Calculated properties

Compound; Space group; Case; Method; Result
h-magnesium monoxide; P6_3/mmc, No. 194; (0001) face, 6.3 Å film; DFT (PBE); "⟨d_NN⟩ 2.034 Å; film thickness measured between the outermost atomic centers 4.296 Å; minimum atomic pair distance r_min 2.034 Å"
Ge8S4TeSe3; Cm, No. 8; -; rev-vdW-DF2; "harmonic average of the effective mass of holes over crystal directions 0.823 mₑ; alloy formation enthalpy from the Pmc21 parent compounds Ge2SSe and Ge2STe 5.690 meV/atom"